Simulation summary

With r²SCAN, we obtain for AgIrMg₄ [C2/m] a ΔEf of -0.25 eV per atom.

Calculations on Hf12InAl3 [P4/mmm] with r²SCAN yield a ΔEf of -0.23 eV per atom.

With r²SCAN, we obtain for Al₄Ni₁₅Si [P4/mmm] a ΔEf of -0.43 eV per atom.

With r2SCAN+U, we obtain for CrCaGe₂O₆ [P2₁/c] a ΔEf of -2.24 eV per atom.

With r2SCAN+rVV10, we obtain for NaAgTeSe3 [P21/m] a ΔEf of -0.35 eV per atom.

With r2SCAN+rVV10, we obtain for La₆As₃P₂O [C2/m] a ΔEf of -1.96 eV per atom.

Calculations on Rh2IrIn4 [R-3m] with r²SCAN yield a ΔEf of -0.39 eV per atom.

With r²SCAN, we obtain for Rb3Pd2F7 [I4/mmm] a ΔEf of -2.27 eV per atom.

With r²SCAN, we obtain for Zn₉Ni₄Y₁₁ [Cmmm] a ΔEf of -0.39 eV per atom.

Calculations on RhGaMgO₄ [P4₁22] with r²SCAN yield a ΔEf of -1.96 eV per atom.

Calculations on PuLi₂Rb₂Te₄ [C2/m] with r2SCAN+rVV10 yield a ΔEf of -1.26 eV per atom.

With r²SCAN, we obtain for Zn₃Au₂Pd₂ [C2/m] a ΔEf of -0.37 eV per atom.